[DFT-r2SCAN] CaB6 (space group Pm-3m): 2p-projected electron count per B site in the occupied bands = 2.6, occupied B 2p band center relative to the Fermi level = -4.62 eV
[DFT-r2SCAN] SrPdV2O8 (space group P-3m1): 4d-projected electron count per Pd site in the occupied bands = 7.6, occupied Pd 4d band center relative to the valence band maximum = -3.96 eV, 3d-projected electron count per V site in the occupied bands = 3.0, occupied V 3d band center relative to the valence band maximum = -3.11 eV, 2p-projected electron count per O site in the occupied bands = 4.8, occupied O 2p band center relative to the valence band maximum = -2.29 eV
[r²SCAN+U] LiTl2CoF6 (space group Immm): 6s-projected electron count per Tl site in the occupied bands = 1.9, occupied Tl 6s band center relative to the valence band maximum = -1.85 eV, 6p-projected electron count per Tl site in the occupied bands = 0.5, occupied Tl 6p band center relative to the valence band maximum = -3.60 eV, 3d-projected electron count per Co site in the occupied bands = 6.6, occupied Co 3d band center relative to the valence band maximum = -5.55 eV
[r²SCAN+rVV10] YAgBi2S5 (space group Cmc2_1): 4d-projected electron count per Ag site in the occupied bands = 9.8, occupied Ag 4d band center relative to the valence band maximum = -3.54 eV, 4d-projected electron count per Y site in the occupied bands = 1.8, 6s-projected electron count per Bi site in the occupied bands = 1.9, occupied Bi 6s band center relative to the valence band maximum = -10.77 eV, 6p-projected electron count per Bi site in the occupied bands = 2.2
[r²SCAN+rVV10] CH3CsN2O (space group P2_12_12_1): 2p-projected electron count per N site in the occupied bands = 4.2, occupied N 2p band center relative to the valence band maximum = -3.66 eV, 1s-projected electron count per H site in the occupied bands = 0.5, occupied H 1s band center relative to the valence band maximum = -7.15 eV
[DFT-r2SCAN] RaEuTa2O7 (space group Immm): 2p-projected electron count per O site in the occupied bands = 4.9, occupied O 2p band center relative to the Fermi level = -5.40 eV
[DFT-r2SCAN] Pd7Cu2Zn2 (space group C2/m): 4d-projected electron count per Pd site in the occupied bands = 9.5, occupied Pd 4d band center relative to the Fermi level = -2.49 eV, 3d-projected electron count per Cu site in the occupied bands = 9.8, occupied Cu 3d band center relative to the Fermi level = -2.32 eV, 3d-projected electron count per Zn site in the occupied bands = 10, occupied Zn 3d band center relative to the Fermi level = -7.18 eV
[DFT-r2SCAN] CrRh (space group C2/m): 3d-projected electron count per Cr site in the occupied bands = 4.9, occupied Cr 3d band center relative to the Fermi level = -2.07 eV, 4d-projected electron count per Rh site in the occupied bands = 8.3, occupied Rh 4d band center relative to the Fermi level = -3.11 eV
[DFT-r2SCAN] FeCoIrZn (space group F-43m): 3d-projected electron count per Fe site in the occupied bands = 6.6, occupied Fe 3d band center relative to the Fermi level = -3.16 eV, 3d-projected electron count per Co site in the occupied bands = 7.9, occupied Co 3d band center relative to the Fermi level = -2.01 eV, 5d-projected electron count per Ir site in the occupied bands = 8.4, occupied Ir 5d band center relative to the Fermi level = -2.85 eV
[DFT-r2SCAN] SmZrF7 (space group P21/c): 5d-projected electron count per Sm site in the occupied bands = 0.9, occupied Sm 5d band center relative to the valence band maximum = -2.21 eV, 4d-projected electron count per Zr site in the occupied bands = 1.5, occupied Zr 4d band center relative to the valence band maximum = -2.68 eV, 2p-projected electron count per F site in the occupied bands = 5.5, occupied F 2p band center relative to the valence band maximum = -1.48 eV
[DFT-r2SCAN] Y3Mg4 (space group I4/mmm): 4d-projected electron count per Y site in the occupied bands = 2.4, occupied Y 4d band center relative to the Fermi level = -0.94 eV
[DFT-r2SCAN] Ca4Rh3C5 (space group C2/m): 4d-projected electron count per Rh site in the occupied bands = 8.3, occupied Rh 4d band center relative to the Fermi level = -2.38 eV, 2p-projected electron count per C site in the occupied bands = 3.4, occupied C 2p band center relative to the Fermi level = -4.61 eV
[DFT-r2SCAN] CrRh6Zn (space group P4/mmm): 3d-projected electron count per Cr site in the occupied bands = 4.9, occupied Cr 3d band center relative to the Fermi level = -2.38 eV, 4d-projected electron count per Rh site in the occupied bands = 8.3, occupied Rh 4d band center relative to the Fermi level = -2.83 eV, 3d-projected electron count per Zn site in the occupied bands = 10, occupied Zn 3d band center relative to the Fermi level = -7.09 eV
[DFT-r2SCAN] Hf3NiSb7 (space group Pnma): 5d-projected electron count per Hf site in the occupied bands = 3.2, occupied Hf 5d band center relative to the Fermi level = -2.64 eV, 3d-projected electron count per Ni site in the occupied bands = 8.9, occupied Ni 3d band center relative to the Fermi level = -2.25 eV, 5s-projected electron count per Sb site in the occupied bands = 1.6, occupied Sb 5s band center relative to the Fermi level = -9.61 eV
[DFT-r2SCAN] Re3N (space group P-6m2): 5d-projected electron count per Re site in the occupied bands = 5.7, occupied Re 5d band center relative to the Fermi level = -3.72 eV, 2p-projected electron count per N site in the occupied bands = 4.1, occupied N 2p band center relative to the Fermi level = -7.03 eV
[r²SCAN+rVV10] Zr3GeTe3 (space group I4132): 5s-projected electron count per Te site in the occupied bands = 1.7, occupied Te 5s band center relative to the Fermi level = -11.63 eV, 5p-projected electron count per Te site in the occupied bands = 4.4, occupied Te 5p band center relative to the Fermi level = -3.26 eV
[r²SCAN+rVV10] Ag2SbBr5 (space group Cm): 4d-projected electron count per Ag site in the occupied bands = 9.9, occupied Ag 4d band center relative to the valence band maximum = -2.43 eV, 5s-projected electron count per Sb site in the occupied bands = 1.9, occupied Sb 5s band center relative to the valence band maximum = -8.41 eV, 5p-projected electron count per Sb site in the occupied bands = 2.3, 4p-projected electron count per Br site in the occupied bands = 5.4
[r²SCAN+rVV10] MgCrO4·11H2O (space group P-1): 3d-projected electron count per Cr site in the occupied bands = 3.9, occupied Cr 3d band center relative to the valence band maximum = -3.13 eV, 2p-projected electron count per O site in the occupied bands = 5.0, occupied O 2p band center relative to the valence band maximum = -2.64 eV, 1s-projected electron count per H site in the occupied bands = 0.4, occupied H 1s band center relative to the valence band maximum = -6.13 eV
[DFT-r2SCAN] Sr2Pt4AgSn3 (space group P-4m2): 5d-projected electron count per Pt site in the occupied bands = 9.2, occupied Pt 5d band center relative to the Fermi level = -3.20 eV, 4d-projected electron count per Ag site in the occupied bands = 9.8, occupied Ag 4d band center relative to the Fermi level = -4.65 eV, 5s-projected electron count per Sn site in the occupied bands = 1.5, occupied Sn 5s band center relative to the Fermi level = -7.82 eV
[DFT-r2SCAN] Ni5SiSb (space group P4/mmm): 5p-projected electron count per Sb site in the occupied bands = 3.6, occupied Sb 5p band center relative to the Fermi level = -5.35 eV
[DFT-r2SCAN] Mg8PdAu2 (space group C2/m): 4d-projected electron count per Pd site in the occupied bands = 9.7, occupied Pd 4d band center relative to the Fermi level = -3.29 eV, 5d-projected electron count per Au site in the occupied bands = 9.8, occupied Au 5d band center relative to the Fermi level = -5.26 eV
[r²SCAN+rVV10] CuTe3 (space group R-3m): 3d-projected electron count per Cu site in the occupied bands = 9.7, occupied Cu 3d band center relative to the Fermi level = -3.22 eV, 5s-projected electron count per Te site in the occupied bands = 1.9, occupied Te 5s band center relative to the Fermi level = -11.52 eV, 5p-projected electron count per Te site in the occupied bands = 4.1, occupied Te 5p band center relative to the Fermi level = -3.34 eV
[r²SCAN+rVV10] Cs2PtBr3Cl (space group Amm2): 3p-projected electron count per Cl site in the occupied bands = 5.5, occupied Cl 3p band center relative to the valence band maximum = -2.74 eV
[DFT-r2SCAN] KLiCu2Se2 (space group P-3m1): 3p-projected electron count per K site in the occupied bands = 6.0, occupied K 3p band center relative to the valence band maximum = -14.94 eV, 3d-projected electron count per Cu site in the occupied bands = 9.8, occupied Cu 3d band center relative to the valence band maximum = -2.46 eV, 4p-projected electron count per Se site in the occupied bands = 5.1, occupied Se 4p band center relative to the valence band maximum = -3.83 eV